Computed values

* bcc Mo(110) / 7 atomic planes of Ta-terminated rock-salt TaN(111) / fcc Cu(111) junction, listed from the bottom up, matched at 10:9:12 surface cells, strained by up to 3.8%, each crystal's close-packed rows turned from the last one's by 0° then 29°: RPBE (remark: the same calculation in r2SCAN missed its lab check; an idealized interface; a lower structure may exist) adhesion energy Wad between the bottom Mo and the TaN film 5.24 J/m2, work of adhesion per unit area of the upper Cu to the TaN 3.21 J/m2
* the CsCl-type RuAl(110) / 11 atomic planes of Ta-terminated rock-salt TaN(111) / CsCl-type RuAl(110) junction, listed from the bottom up, matched at 8:12:8 surface cells, strained by up to 3%, each crystal's close-packed rows turned from the last one's by 7° then 7°: r2SCAN meta-GGA (remark: this method missed its lab check; an idealized interface; a layer is distorted or partly rebuilt; it has moments that may be an artifact) work of adhesion between TaN and upper RuAl 5.21 J/m2
* CsCl-type NiAl(110) / NaCl-type TaN(111) (15 atomic planes, Ta-terminated) / CsCl-type NiAl(110) junction, listed from the bottom up, matched at 8:11:8 surface cells, strained by up to 2.4%, each crystal's close-packed rows turned from the last one's by 8° then 8°: r2SCAN meta-GGA (remark: this method missed its lab check; an idealized interface; a layer is distorted or partly rebuilt; a lower structure may exist) work of adhesion between TaN and upper NiAl 4.05 J/m2
* the hcp Ru(0001) / Al-terminated θ-CuAl2(110) junction, listed from the bottom up, matched at 3:1 surface cells, strained by up to 2.3%, close-packed rows parallel: RPBE (remark: the same calculation in r2SCAN missed its lab check; an idealized interface) Wad (CuAl2 on Ru) 2.92 J/m2
* CsCl-type RuAl(110) / 4 atomic planes of rock-salt TiN(001) / CsCl-type RuAl(110) junction, listed from the bottom up, matched at 7:10:7 surface cells, strained by up to 0.9%, each crystal's close-packed rows turned from the last one's by 9° then 9°: DFT (PBEsol) (remark: the same calculation in r2SCAN missed its lab check; an idealized interface; a lower structure may exist) work of adhesion between TiN and upper RuAl 2.25 J/m2
* coincidence interface of Cu(111) with Al-terminated wurtzite AlN(0001), matched at 13:9 surface cells, rotated by 13.9°, AlN strained by -2.2% and -2.2%: r²SCAN+rVV10 (remark: the same calculation in r2SCAN missed its lab check; an idealized interface; depends a little on the partner's thickness) work of adhesion (W_adh) 3.61 J/m2
* coincidence interface of tetragonal MoSi2(110) with Ti-terminated TiN(111), matched at 4:9 surface cells, rotated by 0.1°, TiN strained by 0.9% and 0.6%: r²SCAN+rVV10 (remark: the same calculation in r2SCAN missed its lab check; an idealized interface) work of adhesion (W_adh) 4.85 J/m2
* Ir/TaN/Ir sandwich with fcc (111) metal and a 3-plane, Ta-terminated B1 TaN(111) interlayer, listed from the bottom up, matched at 4:3:4 surface cells, strained by up to 0.7%, each crystal's close-packed rows turned from the last one's by 30° then 30°, the two leads aligned: r2SCAN meta-GGA (remark: this method missed its lab check; an idealized interface) work of adhesion per unit area of the upper Ir to the TaN 6.24 J/m2
* coincidence interface of IrAl(110) with O-terminated α-quartz SiO2(0001), matched at 10:6 surface cells, rotated by 0°, SiO2 strained by 1.4% and -0.6%: RPBE (remark: the same calculation in r2SCAN missed its lab check; an idealized interface; a lower structure may exist; the partner has distorted; the bare oxygen-rich face may have a lower form) work of adhesion (W_adh) 4.30 J/m2, work of separation with each face keeping its interfacial atoms 5.33 J/m2
* L12 Al3Sc(111) / MnP-type NiSi(010) junction, listed from the bottom up, strained by up to 1.9%, each crystal's close-packed rows turned from the last one's by 14°: DFT (PBEsol) (remark: the same calculation in r2SCAN missed its lab check; an idealized interface) work of adhesion between Al3Sc (bottom) and NiSi (top) 2.88 J/m2
* bcc Mo(110) / Si-terminated fluorite NiSi2(111) junction, listed from the bottom up, matched at 15:8 surface cells, strained by up to 1.7%, each crystal's close-packed rows turned from the last one's by 5°: DFT (PBEsol) (remark: the same calculation in r2SCAN missed its lab check; an idealized interface) Wad (NiSi2 on Mo) 3.44 J/m2
* metal/barrier/metal stack of fcc Cu(111), 4 atomic planes of NaCl-structure TaN(001), and fcc Cu(111), listed from the bottom up, matched at 5:3:5 surface cells, strained by up to 2.8%, each crystal's close-packed rows turned from the last one's by 14° then 14°, the two leads aligned: DFT (PBEsol) (remark: the same calculation in r2SCAN missed its lab check; an idealized interface) work of adhesion per unit area of the upper Cu to the TaN 2.31 J/m2
* bcc W(110) / 4 atomic planes of bcc Ta(110) / fcc Cu(111) junction, listed from the bottom up, matched at 7:7:9 surface cells, strained by up to 3.8%, each crystal's close-packed rows turned from the last one's by 0° then 6°: DFT (PBEsol) (remark: the same calculation in r2SCAN missed its lab check; an idealized interface) work of adhesion (between the lower W and the Ta) 6.49 J/m², Ta/upper Cu interface work of adhesion 3.75 J/m2
* the C54 TiSi2(001) / 3 atomic planes of N-terminated rock-salt TiN(111) / bcc Mo(110) junction, listed from the bottom up, matched at 7:18:20 surface cells, strained by up to 3.1%, each crystal's close-packed rows turned from the last one's by 15° then 0°, with a the shortest axis and c the longest: DFT (PBEsol) (remark: the same calculation in r2SCAN missed its lab check; an idealized interface) work of adhesion (between the lower TiSi2 and the TiN) 3.27 J/m², work of adhesion per unit area of the upper Mo to the TiN 5.42 J/m2
* hcp Ru(0001) / one sheet of graphene / fcc Rh(111) junction, listed from the bottom up, matched at 13:16:13 surface cells, strained by up to 0.8%, each crystal's close-packed rows turned from the last one's by 14° then 14°, taking the sheet's zigzag rows: r²SCAN+rVV10 (remark: the same calculation in r2SCAN missed its lab check; an idealized interface; a layer is distorted or partly rebuilt; it has moments that may be an artifact) work of adhesion (between the lower Ru and the graphene) 1.47 J/m², work of adhesion (between the graphene and the upper Rh) 1.35 J/m²
* coincidence interface of B20 CoSi(001) with O-terminated α-quartz SiO2(0001), matched at 8:7 surface cells, rotated by 0°, SiO2 strained by 2.9% and 1.8%: DFT (PBEsol) (remark: the same calculation in r2SCAN missed its lab check; an idealized interface; a lower structure may exist; the partner has distorted; the bare oxygen-rich face may have a lower form; the interface was relaxed in a higher electronic state; its electronic or magnetic state is unsure) work of adhesion (W_adh) 4.23 J/m2, work of separation with each face keeping its interfacial atoms 4.86 J/m2
* structure consisting of two bcc W(110) leads separated by 2 monolayers of bcc Ta(110), listed from the bottom up, strained by up to 2.7%, close-packed rows parallel: r2SCAN meta-GGA (remark: this method missed its lab check; an idealized interface) Ta/upper W interface work of adhesion 6.47 J/m2
* fcc Cu(111) / AlAu2-terminated P21/m AuAl(101) junction, listed from the bottom up, matched at 11:2 surface cells, strained by up to 2.1%, each crystal's close-packed rows turned from the last one's by 7°: DFT (PBEsol) (remark: the same calculation in r2SCAN missed its lab check; an idealized interface) Wad (AuAl on Cu) 2.49 J/m2
* fcc-Cu(111)/CrB-structured ZrAl(001) heterointerface, listed from the bottom up, matched at 20:6 surface cells, strained by up to 1.1%, each crystal's close-packed rows turned from the last one's by 2°: DFT (PBEsol) (remark: the same calculation in r2SCAN missed its lab check; an idealized interface) Wad (ZrAl on Cu) 2.99 J/m2
* rock-salt TiC(001) / hcp Ru(0001) junction, listed from the bottom up, matched at 10:15 surface cells, strained by up to 1.3%, each crystal's close-packed rows turned from the last one's by 4°: RPBE (remark: the same calculation in r2SCAN missed its lab check; an idealized interface) work of adhesion (W_adh) between the lower TiC slab and the upper ruthenium slab 2.54 J/m2
* bcc W(110) / MnP-type PtSi(010) junction, listed from the bottom up, matched at 14:3 surface cells, strained by up to 1.8%, each crystal's close-packed rows turned from the last one's by 6°: DFT (PBEsol) (remark: the same calculation in r2SCAN missed its lab check; an idealized interface; a lower structure may exist) Wad (PtSi on W) 3.96 J/m2
* Ir(111) under a methylated silica monolayer that faces it with 4 methyl groups per Si8O12 cell, a model of a low-k dielectric: RPA (remark: not checked against measurements; an idealized interface; sensitive to the k-points) work of adhesion (W_adh) 0.137 J/m2
* L12 Al3Sc(111) / 4 atomic planes of hcp Ru(0001) / L12 Al3Sc(111) junction, listed from the bottom up, matched at 3:13:3 surface cells, strained by up to 1.8%, each crystal's close-packed rows turned from the last one's by 16° then 16°, the two leads aligned: RPBE (remark: the same calculation in r2SCAN missed its lab check; an idealized interface) Wad of the Ru/upper Al3Sc interface 3.28 J/m2
* fcc Cu(111) / bcc W(110) junction, listed from the bottom up, matched at 9:7 surface cells, strained by up to 1.3%, each crystal's close-packed rows turned from the last one's by 7°: r2SCAN meta-GGA (remark: this method missed its lab check; an idealized interface) interfacial work of adhesion, W overlayer on Cu 3.84 J/m2
* bcc W(110) / Si-terminated fluorite CoSi2(111) junction, listed from the bottom up, matched at 12:7 surface cells, strained by up to 1.4%, each crystal's close-packed rows turned from the last one's by 24°: DFT (PBEsol) (remark: the same calculation in r2SCAN missed its lab check; an idealized interface) Wad (CoSi2 on W) 4.07 J/m2
* fcc-Rh(111)/bcc-Ta(110) (2 ML)/fcc-Rh(111) junction, listed from the bottom up, matched at 11:9:11 surface cells, strained by up to 0.4%, each crystal's close-packed rows turned from the last one's by 5° then 5°, the two leads aligned: DFT (PBEsol) (remark: the same calculation in r2SCAN missed its lab check; an idealized interface) Ta/upper Rh interface work of adhesion 5.78 J/m2
* hcp Ru(0001) / L10 TiAl(101) junction, listed from the bottom up, matched at 4:2 surface cells, strained by up to 2.7%, close-packed rows parallel: RPBE (remark: the same calculation in r2SCAN missed its lab check; an idealized interface) Wad (TiAl on Ru) 4.37 J/m2
* Mo(110)/TiN(001)/Mo(110) stack (bcc Mo, 4 atomic planes of rocksalt TiN), listed from the bottom up, matched at 7:5:7 surface cells, strained by up to 2.6%, each crystal's close-packed rows turned from the last one's by 9° then 9°: DFT (PBEsol) (remark: the same calculation in r2SCAN missed its lab check; an idealized interface) work of adhesion per unit area of the upper Mo to the TiN 2.99 J/m2
* the L12 Al3Sc(111) / 7 atomic planes of N-terminated rock-salt TiN(111) / L12 Al3Sc(111) junction, listed from the bottom up, matched at 1:4:1 surface cells, strained by up to 2.3%, close-packed rows parallel, the two leads aligned: r2SCAN meta-GGA (remark: this method missed its lab check; an idealized interface) work of adhesion between TiN and upper Al3Sc 4.51 J/m2
* the fcc Cu(001) / Al-terminated CsCl-type RuAl(001) junction, listed from the bottom up, matched at 13:10 surface cells, strained by up to 1.7%, each crystal's close-packed rows turned from the last one's by 15°: RPBE (remark: the same calculation in r2SCAN missed its lab check; an idealized interface) Wad (RuAl on Cu) 1.79 J/m2
* hcp Ru(0001) / 2 atomic planes of bcc Ta(110) / hcp Ru(0001) junction, listed from the bottom up, matched at 11:9:11 surface cells, strained by up to 0.1%, each crystal's close-packed rows turned from the last one's by 5° then 5°: RPBE (remark: the same calculation in r2SCAN missed its lab check; an idealized interface) Ta/upper Ru interface work of adhesion 4.68 J/m2
* bcc Mo(110) / C2/m Al8Mo3(010) junction, listed from the bottom up, matched at 26:2 surface cells, strained by up to 1.5%, each crystal's close-packed rows turned from the last one's by 16°: RPBE (remark: the same calculation in r2SCAN missed its lab check; an idealized interface) Wad (Al8Mo3 on Mo) 3.31 J/m2